α-cristobalite SiO₂(101) surface with 4.9 single silanol groups per nm², band of the Hf-N stretch of N bonded to two C and Hf (mixed with the skeletal bend at N bonded to two C and Hf; the lower in wavenumber of 2 such; one mode per cell) at the reacting site before the step O-Hf(C5H5)(NMe2)2* → O-HfH(C5H5)(NMe2)* + MeN=CH2 (earlier: HfCp(NMe2)3 binds at O-H and loses NMe2 as HNMe2), computational cell 1.6 nm² in area by DFT (PBEsol) (remark: such values missed their lab check in r2SCAN+rVV10) => harmonic frequency 462 cm-1